Calculated properties

non-crystalline In-Zn oxide of metal composition In:Zn = 2:1, H atom (of a hydroxyl; nearest O at 0.972 and 2.06 Å; its O has In at 2.17 Å (which has 6 O), In at 2.20 Å (6 O)) at interstitial H (charge -1; as a hydroxyl; nearest metals In at 2.4 Å, In at 2.6 Å, Zn at 2.7 Å, Zn at 2.7 Å and In at 2.8 Å) | HSE06 on r2SCAN geometries (remark: such values missed their lab check, which had only other elements; a learned potential made the glass; it may ionize in a larger cell; metals trap two of the electrons, and in HSE06 such forms are almost never as stable as charge +1) | ²H C_Q: 0.281 MHz | η_Q: 0.04
amorphous indium gallium zinc oxide with an atomic ratio of In:Ga:Zn = 1:3:6, H atom (of a hydroxyl; nearest O at 0.991 and 1.77 Å; its O has Zn at 1.94 Å (which has 4 O), Zn at 1.99 Å (5 O), Zn at 2.07 Å (5 O)) at interstitial H (charge +1; as a hydroxyl; nearest metals Zn at 2.3 Å, Zn at 2.4 Å, Zn at 2.5 Å, Ga at 2.8 Å and Zn at 2.8 Å) | r2SCAN (remark: such values missed their lab check, which had only other elements; a learned potential made the glass) | ²H C_Q: 0.214 MHz | η_Q: 0.04
amorphous Ga-Zn oxide (Ga:Zn = 5:1), H atom (of a hydroxyl; nearest O at 0.972 and 2.20 Å; its O has Ga at 1.87 Å (which has 4 O), Ga at 2.19 Å (5 O)) at interstitial H (charge +1; as a hydroxyl; nearest metals Ga at 2.3 Å, Ga at 2.8 Å, Ga at 2.9 Å, Zn at 2.9 Å and Ga at 3.1 Å) | r2SCAN (remark: such values missed their lab check, which had only other elements; a learned potential made the glass) | ²H C_Q: 0.280 MHz | η_Q: 0.06
non-crystalline Ga-Zn oxide of metal composition Ga:Zn = 1:2, H atom (of a hydroxyl; nearest O at 1.005 and 1.72 Å; its O has Ga at 1.94 Å (which has 4 O), Zn at 2.04 Å (4 O), Zn at 2.18 Å (2 O)) at interstitial H (charge -1; as a hydroxyl; nearest metals Ga at 2.5 Å, Zn at 2.6 Å, Zn at 2.7 Å, Zn at 2.8 Å and Ga at 2.8 Å) | HSE06 on r2SCAN geometries (remark: such values missed their lab check, which had only other elements; a learned potential made the glass; metals trap two of the electrons, and in HSE06 such forms are almost never as stable as charge +1) | ²H C_Q: 0.185 MHz | η_Q: 0.04
non-crystalline Ga-Zn oxide of metal composition Ga:Zn = 2:1, H atom (of a hydroxyl; nearest O at 0.968 and 2.49 Å; its O has Ga at 1.89 Å (which has 4 O), Zn at 2.07 Å (4 O)) at interstitial H (charge -1; as a hydroxyl; nearest metals Ga at 2.4 Å, Zn at 2.6 Å, Zn at 2.7 Å, Zn at 3.1 Å and Ga at 3.2 Å) | HSE06 on r2SCAN geometries (remark: such values missed their lab check, which had only other elements; a learned potential made the glass; metals trap two of the electrons) | ²H C_Q: 0.295 MHz | η_Q: 0.04
amorphous In-Ga-Zn oxide (In:Ga:Zn = 5:1:6), H atom (neighbours Zn at 1.73 Å (which has 3 O), In at 1.81 Å (5 O); nearest O at 2.57 and 2.67 Å) at an O vacancy holding one H (charge -1; as H on metal; the missing O was bonded to 2 In and 2 Zn; nearest metals Zn at 2.0 Å, In at 2.0 Å, Zn at 2.2 Å, In at 2.4 Å and Zn at 3.1 Å) | LAK on r2SCAN geometries (remark: such values missed their lab check, which had only other elements; a learned potential made the glass; it may ionize in a larger cell; metals trap two of the electrons, and in HSE06 such forms are almost never as stable as charge +1) | ²H C_Q: 0.067 MHz | η_Q: 0.33
amorphous indium gallium zinc oxide with an atomic ratio of In:Ga:Zn = 2:3:1, H atom (of a hydroxyl; nearest O at 0.990 and 1.73 Å; its O has Ga at 1.89 Å (which has 4 O), In at 2.14 Å (4 O)) at an O vacancy holding two H (charge +2; as one H on metal and a hydroxyl; the missing O was bonded to 1 In and 2 Ga; nearest metals Ga at 1.8 Å, In at 2.2 Å, Ga at 2.5 Å, Ga at 3.4 Å and Ga at 3.8 Å) | HSE06 on r2SCAN geometries (remark: such values missed their lab check, which had only other elements; a learned potential made the glass) | ²H C_Q: 0.217 MHz | η_Q: 0.08
amorphous indium gallium zinc oxide with an atomic ratio of In:Ga:Zn = 2:1:1, H atom (neighbours Zn at 1.61 Å (which has 3 O), Zn at 2.12 Å (5 O), In at 2.26 Å (5 O); nearest O at 2.52 and 2.61 Å) at an O vacancy with one H 2.1 Å away (charge -1; as H on metal; the missing O was bonded to 2 Ga and 1 Zn; the metals nearest to the vacant site are Ga at 1.6 Å, Zn at 1.9 Å, Ga at 1.9 Å, Ga at 2.7 Å and Zn at 3.4 Å) | LAK on r2SCAN geometries (remark: such values missed their lab check, which had only other elements; a learned potential made the glass; it may ionize in a larger cell; metals trap two of the electrons, and in HSE06 such forms are almost never as stable as charge +1) | ²H C_Q: 0.048 MHz | η_Q: 0.44
In2O3 (amorphous), H atom (of a hydroxyl; nearest O at 1.028 and 1.56 Å; its O has In at 2.20 Å (which has 5 O), In at 2.27 Å (4 O), In at 2.27 Å (6 O)) at interstitial H (charge -1; as a hydroxyl; nearest metals In at 2.5 Å, In at 2.6 Å, In at 2.8 Å, In at 2.9 Å and In at 3.3 Å) | HSE06 on r2SCAN geometries (remark: such values missed their lab check, which had only other elements; a learned potential made the glass; it may ionize in a larger cell; metals trap two of the electrons, and in HSE06 such forms are almost never as stable as charge +1) | ²H C_Q: 0.144 MHz | η_Q: 0.05
amorphous indium gallium zinc oxide with an atomic ratio of In:Ga:Zn = 3:1:1, H atom (of a hydroxyl; nearest O at 0.984 and 1.82 Å; its O has Ga at 2.07 Å (which has 5 O), Ga at 2.23 Å (6 O), In at 2.26 Å (6 O)) at interstitial H (charge -1; as a hydroxyl; nearest metals Ga at 2.5 Å, In at 2.7 Å, Ga at 2.7 Å, In at 2.9 Å and Ga at 3.1 Å) | HSE06 on r2SCAN geometries (remark: such values missed their lab check, which had only other elements; a learned potential made the glass; it may ionize in a larger cell; metals trap two of the electrons, and in HSE06 such forms are almost never as stable as charge +1; includes a lasting rearrangement of the glass) | ²H C_Q: 0.236 MHz | η_Q: 0.02